Simulation summary

According to DFT-PBEsol, PbZrS3 (Pm-3m) has a VRH shear modulus G of 29.46 GPa, a modulus of elasticity (Hill average) of 78.90 GPa, a C11 of 155.6 GPa, a C12 of 44.67 GPa and a C44 of 18.74 GPa.

At the DFT-r2SCAN level, Ag2AlInSTe3 (P1) shows a directional harmonic mean hole mass ⟨1/mh*⟩⁻¹ of 0.307 m₀.